Simulation summary

ruthenium oxide (RuO2) (space group P4_2/mnm, #136), phosphorus trapped by the oxygen vacancy, 3 O neighboring P, with off-lattice displacement of host Ru / r2SCAN (remark: run without spin, though r2SCAN would give the crystal moments) / ħω_min of the three P normal modes (frozen host) 66 meV / P LVM energy (middle of 3 modes, fixed host) 72 meV / energy of the highest of the three local vibrational modes of P in a frozen host lattice 80 meV
tantalum heminitride (Ta2N) (space group P-31m, #162), phosphorus trapped by the nitrogen vacancy, lowest-energy N site, P coordinated to 6 Ta / r2SCAN / ħω_min of the three P normal modes (frozen host) 61 meV / P LVM energy (middle of 3 modes, fixed host) 61 meV / energy of the highest of the three local vibrational modes of P in a frozen host lattice 61 meV